Simulation summary

With r2SCAN meta-GGA, we obtain for ThTiB4 (space group Cmmm) a lowest ω_opt(Γ) (< 0 if imaginary) of 127.5 1/cm.

With vdW-DF2, we obtain for TaSe2 (space group R-3m) a lowest ω_opt(Γ) (< 0 if imaginary) of 106.3 1/cm.

With PET-OMAD-S (machine-learned potential), we obtain for WSeO6 (space group P4/mmm) a lowest ω_opt(Γ) (< 0 if imaginary) of -234.6 1/cm.

Calculations on CsCl-type MgPd (space group Pm-3m) (+2% uniaxial strain along [001]) with PET-MAD-S 1.6 (machine-learned potential) yield a lowest ω_opt(Γ) (< 0 if imaginary) of 237.5 1/cm.

With r2SCAN meta-GGA, we obtain for ZnAl (space group R-3m) (same cell size and shape as CdAl) a lowest ω_opt(Γ) (< 0 if imaginary) of 50.35 1/cm.

Calculations on CsH2PO4 (space group P21) (-2.4% biaxial strain in the (001) plane) with GGA-PBEsol yield a lowest ω_opt(Γ) (< 0 if imaginary) of 35.86 1/cm, an orientationally averaged electronic relative permittivity εr,∞ of 2.481 and a directionally averaged long-wavelength refractive index of 1.575. In experiments on unstrained CsH2PO4 (P21/m), the refractive index is 1.508 (at 589 nm, least principal value, optical microscopy).

Calculations on rock-salt gadolinium nitride ((110)-plane biaxial strain: -0.5%) with PET-OMat-S (machine-learned potential) yield a lowest ω_opt(Γ) (< 0 if imaginary) of 66.10 1/cm.

Calculations on ordered GaTe0.5Se0.5 (space group R3m) with PBE+D3(BJ) yield a lowest ω_opt(Γ) (< 0 if imaginary) of 50.50 1/cm.

Calculations on Al4NPAs2 (space group R3m) with PET-OMat-S (machine-learned potential) yield a lowest ω_opt(Γ) (< 0 if imaginary) of 57.29 1/cm.

With GGA-PBE, we obtain for MgCuSSe (space group P3m1) a lowest ω_opt(Γ) (< 0 if imaginary) of 64.93 1/cm.

Calculations on WNi (space group P4/mmm) with PET-OMat-S (machine-learned potential) yield a lowest ω_opt(Γ) (< 0 if imaginary) of 165.6 1/cm.

Calculations on PdNiGeSi (space group Pm) with PET-OMat-S (machine-learned potential) yield a lowest ω_opt(Γ) (< 0 if imaginary) of 65.50 1/cm.

Calculations on silver gallium oxide (space group I-42d) with MACE-MPA-0 (machine-learned potential) yield a lowest ω_opt(Γ) (< 0 if imaginary) of 32.83 1/cm.

Calculations on gamma-molybdenum monocarbide (space group P-6m2) with GGA-PBE yield a lowest ω_opt(Γ) (< 0 if imaginary) of 517.8 1/cm.

Calculations on KPb2 (space group Fd-3m) with GGA-PBE yield a lowest ω_opt(Γ) (< 0 if imaginary) of 27.68 1/cm.

Calculations on Cs2HgS2O6 (space group R-3m) with GGA-PBEsol yield a lowest ω_opt(Γ) (< 0 if imaginary) of 62.11 1/cm.

Calculations on hcp ruthenium (at 6 GPa) with PET-MAD-S 1.6 (machine-learned potential) yield a lowest ω_opt(Γ) (< 0 if imaginary) of 194.6 1/cm.

Calculations on CrVHfN3 (space group I4mm) with MACE-MPA-0 (machine-learned potential) yield a lowest ω_opt(Γ) (< 0 if imaginary) of 96.36 1/cm.

Calculations on 4H-Cu (space group P63/mmc) (+0.5% uniaxial strain along [11-20]) with GFN1-xTB (tight binding) yield a lowest ω_opt(Γ) (< 0 if imaginary) of 47.95 1/cm.

Calculations on TiTaCV (space group R3m) with MACE-MPA-0 (machine-learned potential) yield a lowest ω_opt(Γ) (< 0 if imaginary) of 69.50 1/cm.

With r2SCAN meta-GGA, we obtain for CSi3 (space group R-3m) (remark: doubtful: differences from other cells or methods may come from unequal k-meshes, smearings or other settings) a lowest ω_opt(Γ) (< 0 if imaginary) of -120.9 1/cm.

With PBE+D3(BJ), we obtain for Mg2PI (space group P3m1) a lowest ω_opt(Γ) (< 0 if imaginary) of 50.82 1/cm.

With PET-OMAD-S (machine-learned potential), we obtain for cubic cadmium telluride ((001)-plane biaxial strain: -1.5%) a lowest ω_opt(Γ) (< 0 if imaginary) of 145.4 1/cm.

With GGA-PBEsol, we obtain for ordered Cd0.5Zn0.5S0.5Se0.5 (space group P3m1) a lowest ω_opt(Γ) (< 0 if imaginary) of 44.82 1/cm.